Simulation summary

With rev-vdW-DF2, we obtain for SiCl₄ adsorbed on O-precovered (8.9 nm⁻²) Si-terminated Mo₃Si(110) (in-plane cell area 1.35 nm²) (remark: the layer has a lower arrangement that the search missed) a longest Cl-Si bond length within the adsorbate of 2.06 Å.

Calculations on SiCl₄ on Si-terminated tetragonal WSi₂(112) with 14.5 preadsorbed Si atoms/nm² (in-plane cell area 1.24 nm²) with rev-vdW-DF2 (remark: an adsorbed state may be short-lived; the search may have missed a lower arrangement of the layer) yield a longest Cl-Si bond length within the adsorbate of 2.05 Å.